First-principles data

Q: What does HISS give for N on O's site in ZrSiO4 (I41/amd) (net spin 1 μB at charge +2 and 0 μB at charge +1, in a metastable form at charge +2) (remark: one charge is never the lowest (negative U); the same atoms are lower as another defect; such barriers missed their lab check, and real ones can be far lower)?
A: The Marcus capture barrier (hole capture at charge +1) is 0.00 eV.

Task: estimate the r2SCAN+rVV10 result for a dangling bond on Si bonded to two C and one O, near the interface between SiO2 and the underlying 3C-SiC(001) (0.8 Å into the 3C-SiC from interface 1, total charge 0, reaction: Si• + HF → Si-F + H) (remark: one path at one site in one model; not checked against measurements).
Answer: reaction energy from separated reactants to separated products 0.28 eV